Mo(PF$_3$)$_6$ on Mo/N-terminated β-Mo$_2$N(001) by optB88-vdW//rev-vdW-DF2 (remark: the same calculation in rev-vdW-DF2 missed its lab check on binding energies) → adsorption free energy in the harmonic approximation at 200 °C and 10 Pa 0.60 eV, adsorption free energy in the harmonic approximation at 300 °C and 10 Pa 0.89 eV, adsorption free energy in the harmonic approximation at 400 °C and 10 Pa 1.17 eV
MoBr$_3$ on the Mo/Si-terminated (110) surface of tetragonal MoSi$_2$ by RPBE//rev-vdW-DF2 (remark: the same calculation in rev-vdW-DF2 missed its lab check on binding energies) → adsorption free energy in the harmonic approximation at 200 °C and 10 Pa -1.89 eV, adsorption free energy in the harmonic approximation at 300 °C and 10 Pa -1.59 eV, adsorption free energy in the harmonic approximation at 400 °C and 10 Pa -1.30 eV
BH$_2$OC(CH$_3$)(CHC(CH$_3$)(O)) adsorbed on the Ru(0001) surface by r2SCAN+rVV10//rev-vdW-DF2 (remark: the same calculation in rev-vdW-DF2 missed its lab check on binding energies) → adsorption free energy in the harmonic approximation at 200 °C and 10 Pa -1.89 eV, adsorption free energy in the harmonic approximation at 300 °C and 10 Pa -1.58 eV, adsorption free energy in the harmonic approximation at 400 °C and 10 Pa -1.26 eV
CH$_3$CN(ads) on Ni(111) by r2SCAN+rVV10//rev-vdW-DF2 (remark: the same calculation in rev-vdW-DF2 missed its lab check on binding energies) → adsorption free energy in the harmonic approximation at 200 °C and 10 Pa -0.55 eV, adsorption free energy in the harmonic approximation at 300 °C and 10 Pa -0.29 eV, adsorption free energy in the harmonic approximation at 400 °C and 10 Pa -0.04 eV
SiH$_2$F$_2$ adsorption on Ni-terminated δ-Ni$_2$Si(100), axes ordered b < a < c by rev-vdW-DF2 (remark: this method missed its lab check on binding energies) → adsorption free energy in the harmonic approximation at 200 °C and 10 Pa -0.55 eV, adsorption free energy in the harmonic approximation at 300 °C and 10 Pa -0.30 eV, adsorption free energy in the harmonic approximation at 400 °C and 10 Pa -0.05 eV
MoOCl$_4$(ads) on Mo(321) by RPBE//rev-vdW-DF2 (remark: the same calculation in rev-vdW-DF2 missed its lab check on binding energies) → adsorption free energy in the harmonic approximation at 200 °C and 10 Pa -3.26 eV, adsorption free energy in the harmonic approximation at 300 °C and 10 Pa -2.99 eV, adsorption free energy in the harmonic approximation at 400 °C and 10 Pa -2.71 eV
SiCl$_3$N(CH$_3$)$_2$(ads) on Si-terminated WSi$_2$(112), tetragonal phase by optB88-vdW//rev-vdW-DF2 (remark: the same calculation in rev-vdW-DF2 missed its lab check on binding energies) → adsorption free energy in the harmonic approximation at 200 °C and 10 Pa 0.41 eV, adsorption free energy in the harmonic approximation at 300 °C and 10 Pa 0.70 eV, adsorption free energy in the harmonic approximation at 400 °C and 10 Pa 0.99 eV
NO(ads) on Rh(211) by rev-vdW-DF2 (remark: this method missed its lab check on binding energies) → adsorption free energy in the harmonic approximation at 200 °C and 10 Pa -1.69 eV, adsorption free energy in the harmonic approximation at 300 °C and 10 Pa -1.44 eV, adsorption free energy in the harmonic approximation at 400 °C and 10 Pa -1.21 eV
Al(CH$_2$CHCH$_2$)Cl$_2$(ads) on RhAl(110) with Al/Rh termination by rev-vdW-DF2 (remark: this method missed its lab check on binding energies) → adsorption free energy in the harmonic approximation at 200 °C and 10 Pa -1.07 eV, adsorption free energy in the harmonic approximation at 300 °C and 10 Pa -0.77 eV, adsorption free energy in the harmonic approximation at 400 °C and 10 Pa -0.47 eV
Al(dmap)Cl2 adsorbed on Al-terminated θ-CuAl2(001), dmap: 1-dimethylamino-2-propoxide by r2SCAN+rVV10//rev-vdW-DF2 (remark: the same calculation in rev-vdW-DF2 missed its lab check on binding energies) → adsorption free energy in the harmonic approximation at 200 °C and 10 Pa -0.48 eV, adsorption free energy in the harmonic approximation at 300 °C and 10 Pa -0.20 eV, adsorption free energy in the harmonic approximation at 400 °C and 10 Pa 0.08 eV
cyclo[CH(SiI3)CHCHCHCH] adsorbed on Si-terminated C49-TiSi2(021) (axes a < c < b) by optB88-vdW//rev-vdW-DF2 (remark: the same calculation in rev-vdW-DF2 missed its lab check on binding energies) → adsorption free energy in the harmonic approximation at 200 °C and 10 Pa 0.16 eV, adsorption free energy in the harmonic approximation at 300 °C and 10 Pa 0.49 eV, adsorption free energy in the harmonic approximation at 400 °C and 10 Pa 0.81 eV
Al(EtCp)I2 adsorbed on Al/Ir-terminated IrAl(110) by r2SCAN+rVV10//rev-vdW-DF2 (remark: the same calculation in rev-vdW-DF2 missed its lab check on binding energies) → adsorption free energy in the harmonic approximation at 200 °C and 10 Pa -2.59 eV, adsorption free energy in the harmonic approximation at 300 °C and 10 Pa -2.27 eV, adsorption free energy in the harmonic approximation at 400 °C and 10 Pa -1.95 eV
Al(N(CH$_3$)$_2$)F$_2$ on the Al/Ni-terminated NiAl(110) surface by rev-vdW-DF2 (remark: this method missed its lab check on binding energies) → adsorption free energy in the harmonic approximation at 200 °C and 10 Pa -0.85 eV, adsorption free energy in the harmonic approximation at 300 °C and 10 Pa -0.56 eV, adsorption free energy in the harmonic approximation at 400 °C and 10 Pa -0.28 eV
C2H2 adsorbed on Si-terminated Mo3Si(110) by RPBE//rev-vdW-DF2 (remark: the same calculation in rev-vdW-DF2 missed its lab check on binding energies) → adsorption free energy in the harmonic approximation at 200 °C and 10 Pa -0.39 eV, adsorption free energy in the harmonic approximation at 300 °C and 10 Pa -0.13 eV, adsorption free energy in the harmonic approximation at 400 °C and 10 Pa 0.12 eV
AlHBr$_2$ surface species on an Al$_3$Ti(110) slab with aluminum termination by optB88-vdW//rev-vdW-DF2 (remark: the same calculation in rev-vdW-DF2 missed its lab check on binding energies) → adsorption free energy in the harmonic approximation at 200 °C and 10 Pa -0.74 eV, adsorption free energy in the harmonic approximation at 300 °C and 10 Pa -0.47 eV, adsorption free energy in the harmonic approximation at 400 °C and 10 Pa -0.21 eV
SiF$_3$I adsorbed at the (011) face of IrSi with Si termination (axis convention b < a < c) by r2SCAN+rVV10//rev-vdW-DF2 (remark: the same calculation in rev-vdW-DF2 missed its lab check on binding energies) → adsorption free energy in the harmonic approximation at 200 °C and 10 Pa 0.71 eV, adsorption free energy in the harmonic approximation at 300 °C and 10 Pa 0.95 eV, adsorption free energy in the harmonic approximation at 400 °C and 10 Pa 1.19 eV
AlHF$_2$ surface species on an Al$_3$Ta(110) slab with aluminum termination by optB88-vdW//rev-vdW-DF2 (remark: the same calculation in rev-vdW-DF2 missed its lab check on binding energies) → adsorption free energy in the harmonic approximation at 200 °C and 10 Pa -0.78 eV, adsorption free energy in the harmonic approximation at 300 °C and 10 Pa -0.52 eV, adsorption free energy in the harmonic approximation at 400 °C and 10 Pa -0.26 eV
SiCl2I2 adsorbed on Si-terminated TaSi2(10-12) by optB88-vdW//rev-vdW-DF2 (remark: the same calculation in rev-vdW-DF2 missed its lab check on binding energies) → adsorption free energy in the harmonic approximation at 200 °C and 10 Pa 0.67 eV, adsorption free energy in the harmonic approximation at 300 °C and 10 Pa 0.94 eV, adsorption free energy in the harmonic approximation at 400 °C and 10 Pa 1.19 eV
NO(ads) on Al$_3$Sc(111) with Al/Sc termination by r2SCAN+rVV10//rev-vdW-DF2 (remark: the same calculation in rev-vdW-DF2 missed its lab check on binding energies) → adsorption free energy in the harmonic approximation at 200 °C and 10 Pa -1.96 eV, adsorption free energy in the harmonic approximation at 300 °C and 10 Pa -1.70 eV, adsorption free energy in the harmonic approximation at 400 °C and 10 Pa -1.45 eV
adsorbed cyclo[CH(SiCl$_3$)CHCHCHCH] on the Si-terminated NiSi$_2$(111) surface by r2SCAN+rVV10//rev-vdW-DF2 (remark: the same calculation in rev-vdW-DF2 missed its lab check on binding energies) → adsorption free energy in the harmonic approximation at 200 °C and 10 Pa -0.14 eV, adsorption free energy in the harmonic approximation at 300 °C and 10 Pa 0.16 eV, adsorption free energy in the harmonic approximation at 400 °C and 10 Pa 0.47 eV
BH$_2$OC(CF$_3$)(CHC(CF$_3$)(O)) adsorbed on the Ir(111) surface by optB88-vdW//rev-vdW-DF2 (remark: the same calculation in rev-vdW-DF2 missed its lab check on binding energies; a bond is so stretched that an adsorbate may be little more than its pieces; some starts fell apart, so it may be short-lived) → adsorption free energy in the harmonic approximation at 200 °C and 10 Pa -0.51 eV, adsorption free energy in the harmonic approximation at 300 °C and 10 Pa -0.20 eV, adsorption free energy in the harmonic approximation at 400 °C and 10 Pa 0.10 eV
HCl adsorbate on Si-terminated RhSi(011) with the MnP structure (lattice axes b < a < c) by rev-vdW-DF2 (remark: this method missed its lab check on binding energies) → adsorption free energy in the harmonic approximation at 200 °C and 10 Pa 0.63 eV, adsorption free energy in the harmonic approximation at 300 °C and 10 Pa 0.82 eV, adsorption free energy in the harmonic approximation at 400 °C and 10 Pa 1.02 eV
iPr-dad adsorbed on Ni/Si-terminated NiSi(111), iPr-dad: 1,4-diisopropyl-1,4-diazabutadiene by rev-vdW-DF2 (remark: this method missed its lab check on binding energies; the surface itself rearranges) → adsorption free energy in the harmonic approximation at 200 °C and 10 Pa -1.85 eV, adsorption free energy in the harmonic approximation at 300 °C and 10 Pa -1.51 eV, adsorption free energy in the harmonic approximation at 400 °C and 10 Pa -1.18 eV
SiF$_2$(CH$_3$)$_2$(ads) on W(110) by optB88-vdW//rev-vdW-DF2 (remark: the same calculation in rev-vdW-DF2 missed its lab check on binding energies) → adsorption free energy in the harmonic approximation at 200 °C and 10 Pa 0.66 eV, adsorption free energy in the harmonic approximation at 300 °C and 10 Pa 0.90 eV, adsorption free energy in the harmonic approximation at 400 °C and 10 Pa 1.13 eV